r²SCAN+rVV10 predicts that a parallel MoSe2 bilayer whose stacking order changes from AbA BcB to AbA CaC as one layer slides over the other (biaxially strained by +1%, stacking written from the bottom layer up, anion sites capitalized) (remark: this method missed its lab check) has a width of a shear domain wall (Frenkel-Kontorova model) of 3.89 nm. rev-vdW-DF2 predicts that bilayer α-In2Se3 with oppositely polarized layers (tetrahedral sides inward) sliding from AcBbA BcCaB into AcBbA CaAbC registry (stacking sequence read from the bottom up, capital letters denote anions) (remark: the same calculation in r2SCAN+rVV10 missed its lab check; a layer's own planes slip at some shifts, so it may keep its form only by symmetry; sensitive to the choice of valence shells) has a width of a shear domain wall (Frenkel-Kontorova model) of 3.48 nm. r²SCAN+rVV10 predicts that antiparallel bilayer SnSe2 sliding from AbC AcB to AbC BaC stacking (at 4 GPa vertical pressure, sites listed from the bottom up, capitals for anions) (remark: this method missed its lab check) has a width of a shear domain wall (Frenkel-Kontorova model) of 2.04 nm.